compound	space group	system	functional	result
monoclinic Pt3Si(1 0 -1) surface	-	-	r²SCAN	surface energy γ 1.58 J/m^2
O2SrY2(1 0 5) surface	I4/mmm, tetragonal	-	PBEsol	E_vac − EF 2.87 eV
ThMn4Al8	I4/mmm	-	r²SCAN	maximum local magnetic moment 2.93 μ_B; Js 0.00 T; absolute spin polarisation at the Fermi level 0.00 %; FM stabilisation energy against the most favourable competing order -8 meV per magnetic atom
BaBi2Cd(1 0 1) surface	I4/mmm, tetragonal	-	r²SCAN	surface energy γ 0.47 J/m^2
zinc-blende MgSe	F-43m	-	Boltzmann equation in r2SCAN	coherence fraction κC/(κP + κC) at 300 K from r2SCAN BTE calculations 1.00 %; κL,max/κL,min at 300 K (r2SCAN, BTE) 1.00; κ_lat along the lowest-conductivity axis (T = 300 K, BTE, r²SCAN) 26.86 W/(m·K); mean relative spectral width of the phonon modes at 300 K from Boltzmann transport theory at the r²SCAN level 0.70 %; orientationally averaged κ_lat at 300 K from r2SCAN 27.0 W/(m·K)
TbPtIn	P-62m	-	r²SCAN	ρ 11.96 g/cm^3; E_compound − E_competing phases -69 meV/atom; electronic DOS g(EF) 0.82 per eV per atom
AlF3	Cmcm	-	r²SCAN	LTC in the direction of easiest heat flow at 300 K from the phonon Boltzmann equation at the r2SCAN level 13.40 W/(m·K)
MgNiGe2O6	C2/c	-	r2SCAN+U	maximum local magnetic moment 1.71 μ_B; Js 0.00 T; FM stabilisation energy against the most favourable competing order -2 meV per magnetic atom
Mg2O4Zr	C2/m, monoclinic	-	DD-RSH-CAM with spin-orbit coupling	calculated Eg^dir − Eg (DD-RSH-CAM) 0.00 eV
Ti3WC4	R-3m	(01-18) surface	r²SCAN	surface energy γ 1.60 J/m^2
B2MgO4	C2/c, monoclinic	-	r2SCAN+rVV10	V/N 7.8 A^3/atom
Ag3Cd2	Fdd2, orthorhombic	-	r²SCAN	ΔEf -0.05 eV per atom
L21 AlCu2Mn	-	-	r²SCAN	hyperbolic window width ΔE 0.00 eV; chroma in the L*a*b* color space 30; lightness index L* 75; a* (CIE 1976 L*a*b*) 16; b* (yellowness/blueness) 25; lowest plasma energy ħω_p over all polarisations 7.26 eV
MgNSc3	Pm-3m, cubic	-	r2SCAN, from the Fermi surface	direction-averaged plasma frequency 1.24 eV
CaGa2Li3	Cmcm, orthorhombic	-	PBEsol	V/N 19.1 A^3/atom
CaLa2O12Sr2Zr3	P1, triclinic	-	HSE06	calculated Eg^dir 5.10 eV